Simulation summary

compound; space group; theory; result
hexagonal La₆CuSn₂ intermetallic; P6̄2m, hexagonal; DFT-r2SCAN; "maximum ρλ over the transport axes 43.3 ×10⁻¹⁶ Ω m²; spin polarization of the current 36 %"
rhombohedral scandium tungsten fluoride ScWF₆; R3̄, rhombohedral; r²SCAN+U; "shortest Sc–F distance 2.02 angstrom; shortest W–F distance 2.07 angstrom"
Y3Mg2RhIr2In; Amm2; DFT-r2SCAN; "Drude plasma frequency 3.17 eV; vF,rms 3.41 ×10⁵ m/s; electrical resistivity times electron MFP 18.3 ×10⁻¹⁶ Ω m²; ωp,min 2.82 eV; largest principal plasma frequency 3.61 eV; resistivity scaling figure of merit ρλ for the best axis 13.8 ×10⁻¹⁶ Ω m²"
rhombohedral gadolinium hafnium nitride GdHfN₂; R3̄m, rhombohedral; DFT-r2SCAN; "gadolinium 5d density of states at the Fermi energy per eV per gadolinium atom 0.39; gadolinium 4f density of states at the Fermi energy per eV per gadolinium atom 0.066; hafnium 5d density of states at the Fermi energy per eV per hafnium atom 0.32; nitrogen 2p density of states at the Fermi energy per eV per nitrogen atom 0.078"